crystal & system & theory & remark & result \\
\hline
splitting of Ni(CO)4* into Ni(CO)3* and CO* on the (010) face of NiSi terminated by nickel and silicon (b the shortest axis, c the longest) & - & RPBE//rev-vdW-DF2 & this method puts whole depositions too far uphill & reaction energy with each species adsorbed separately -1.05 eV \\
reaction TiCpCl3* → TiCl3* + (Cp)* on Si-terminated TiSi(210) (axes b < c < a) & - & RPBE//rev-vdW-DF2 & this method puts whole depositions too far uphill & reaction energy with each species adsorbed separately -0.33 eV \\
AlN(0001) with 0.75 ML NH2 + 0.25 ML NH3 on the surface Al atoms & reaction N-H* + MoO2(acac)2 → N-MoO2(acac)* + Hacac (MoO2(acac)2 = bis(acetylacetonato)dioxomolybdenum), surface cell area 1.00 nm² & optB88-vdW//r2SCAN+rVV10 & not checked against measurements; other bonds change too; the polar slab has an unscreened field & reaction energy between isolated reactants and isolated products 0.03 eV \\
Cu2O(100) slab with 5.6 bridge-bonded OH per nm² (native Cu oxide model) & reaction O-H* + Mo(NMe2)4 → O-Mo(NMe2)3* + HNMe2 (Mo(NMe2)4 = tetrakis(dimethylamido)molybdenum), surface cell area 1.43 nm² & HSE06-D3(BJ)//r2SCAN+rVV10 & not checked against measurements & energy of the adsorbed products relative to the separated reactants -1.81 eV; reaction energy between isolated reactants and isolated products -1.46 eV; desorption energy of the gaseous by-product 0.36 eV \\
reaction Mo(CH2CHCH2)Cp(CO)2* + O* → Mo(CH2CHCH2)Cp(CO)* + CO2* on Mo(110) & - & r2SCAN+rVV10//rev-vdW-DF2 & this method puts whole depositions too far uphill & reaction energy with each species adsorbed separately 1.50 eV \\
the reaction NiCp(NO)* → Ni(cyclo[CCHCHCHCH])(NO)* + H* on Ni(111) & - & rev-vdW-DF2 & this method puts whole depositions too far uphill; a ligand is bound by another atom than usual & reaction energy with each species adsorbed separately -0.58 eV \\
fragmentation of adsorbed Ta(C2H5)(CH3)3Cl into Ta(CH3)3Cl and C2H5 adspecies on Al-terminated Al3Ta(110) & - & r2SCAN+rVV10//rev-vdW-DF2 & this method puts whole depositions too far uphill & reaction energy with each species adsorbed separately -0.84 eV \\
CH2OH(ads) → CH2(ads) + OH(ads) on PtSi(011) with Si termination, axes b < a < c & - & optB88-vdW//rev-vdW-DF2 & not checked against measurements & reaction energy with each species adsorbed separately -1.05 eV \\
decomposition of surface-bound CCCCHO to surface-bound CCCCO and hydrogen adatom on Ru(10-11) & - & rev-vdW-DF2 & not checked against measurements & reaction energy with each species adsorbed separately 0.14 eV \\
bond-breaking step that turns adsorbed CH2CHCH into adsorbed CHCHCH plus hydrogen adatom on Co/Si-terminated CoSi2(110) & - & r2SCAN+rVV10//rev-vdW-DF2 & not checked against measurements & reaction energy with each species adsorbed separately -0.55 eV \\
NbBr(a) → Nb(a) + Br(a) dissociation step on the Si-terminated NbSi2(10-12) facet & - & rev-vdW-DF2 & this method puts whole depositions too far uphill; the surface itself rearranges & reaction energy with each species adsorbed separately 0.74 eV \\
6-fold site of α-AlF3(01-12) & ligand transfer F* + BCl3 → Cl* + BFCl2, which hands Cl to a top Al atom (originally bonded to 6 F; already with 1 Cl in place of as many F), 1.92 nm² supercell & ωB97M-V//r2SCAN+rVV10 & not checked against measurements; the ligand ends on another atom & ΔE (separated reactants → separated products) -0.31 eV \\
m-ZrO2(-111) hydroxylated with 4.5 bridging OH nm⁻² & reaction Zr(NMe2)4 → Zr(NMe2)3* + NMe2* (with further changes of bonds; Zr(NMe2)4 = tetrakis(dimethylamido)zirconium), surface cell area 1.33 nm² & HSE06-D3(BJ)//r2SCAN+rVV10 & not checked against measurements; other bonds change too & energy of the adsorbed products relative to the separated reactants -4.59 eV \\
BH2N(C(CH3)(NCH(CH3)2))(CH(CH3)2)* → iPr-amd* + BH2* on Co(0001) & iPr-amd: N,N'-diisopropylacetamidinate & r2SCAN+rVV10//rev-vdW-DF2 & not checked against measurements & reaction energy with each species adsorbed separately 0.81 eV \\
In2O3 (amorphous) & reaction In-O + H2O → In-OH + H-O of one molecule with one In-O bond, attack on the In of one InO5 unit, at a 2.07 Å bond selected for a low-lying TS and product, leaving O shared by 3 In at 90° and 143° to that bond & PBE0-D3(BJ) on r2SCAN+rVV10 geometries & the same calculation in r2SCAN+rVV10 missed its lab check on reaction energies; a learned potential made the glass; other bonds change too; the search is unsure in glasses with a metal; the attacked bond doesn't fully break & product-state energy with the free molecule plus empty glass as the zero of energy (negative = more stable) -0.53 eV \\
unpassivated NiO(100) surface & etch step Cl2(g) → 2 Cl (each on 1 Ni) (Cl2 breaking its Cl-Cl bond), 1.38 nm² supercell & rev-vdW-DF2//r2SCAN+rVV10 & not checked against measurements; no Hubbard U & E(product) − E(separated reactants) -2.38 eV \\